Formula & Space group & Case & Functional & Result \\
\hline
L10 PtZn & - & -1% biaxial strain in the (001) plane & GGA-PBE & strain perpendicular to the (001) plane 1.460 % \\
MgCoO2 & Pmmm & -2% biaxial strain in the (100) plane & PET-OMat-S (machine-learned potential) & volume 9.5 Å^3/atom \\
MnNbP2 & P-3m1 & on the lattice of MnVP2 & GGA-PBE & near-Fermi-level density of states (DOS, window half-width ≈ 0.2 eV) 0.540 states/eV per atom; average band velocity magnitude at EF 3.391 10⁵ m/s; spin polarization near the Fermi level 1.33 %; largest single-site spin moment (m_max) 1.320 μ_B \\
In3AlSb3As & Pm & +3.6% uniaxial strain along [010] & GGA-PBE & volume 33.4 Å^3/atom \\